DFT results

According to PBEsol, LiCaSi2 (Pnma) has a mean density of states in a window of roughly ±0.4 eV centred on EF of 0.293 states/eV per atom.

According to PBEsol+D3, Cd2SnPbP4 (I-4) has an enthalpy of mixing ΔH_mix from the I-42d end members CdSnP2 and CdPbP2 of 0.493 meV per atom.

According to PBEsol, orthorhombic Cr1 Hf2 N3 (Immm) has an incompressibility of 263 GPa.

According to PBEsol, trigonal Al3 Nb1 Ru6 Ti2 (P-3m1) has a mean density of states in a window of roughly ±0.4 eV centred on EF of 0.709 states/eV per atom.

According to HSE06, V_In (q = 0) (site 4 of 6) in monoclinic In3 N1 P2 (Cm) (simulation box of 36 atoms) has a calculated widest band gap in the vicinity of the Fermi level of 0.408 eV and a calculated electronic gap between occupied and empty levels of 0.000 eV.

At the r²SCAN level, Rh2InP (Pmmn) shows a ΔHf of -0.7 eV atom⁻¹.

At the PBEsol level, trigonal Ba1 Mn1 P2 Se8 (P-3) shows a Voigt–Reuss–Hill shear modulus of 23.14 GPa, a Hill Young's modulus EH of 55.75 GPa, a C11 of 74.65 GPa, a C12 of 15.68 GPa, a C13 of 15.27 GPa and a C33 of 47.43 GPa.

At the PBEsol level, a (11-20) slab of rhombohedral C1 Sc2 Se1 (R3m) (film thickness 5.6 Å) shows a calculated direct band gap of 0.841 eV.

According to PBEsol, PbCl2-type calcium fluoride has a ΔHf of -3.9 eV atom⁻¹. As measured, CaF2 (Fm-3m) has a formation enthalpy of -1220 kJ/mol, or -4.215 eV/atom (298 K).

According to SevenNet-0 (machine-learned potential), Ge_B in bandylite (H4CuBO4Cl) (1 out of 4) has an energy of substitution of 2.2 eV.

According to HSE06, N_i (q = 0) in tetragonal La1 N2 Rh2 Sr1 (P-4m2) (vs. pure elements, 24 atoms/cell) (remark: doubtful: it includes the strain energy of another functional's geometry) has a defect formation energy of 1.8 eV.

At the PET-OMat-S (machine-learned potential) level, orthorhombic Au8 Bi1 In4 Sb3 (Fmm2) shows a V/N of 24 Å3/atom.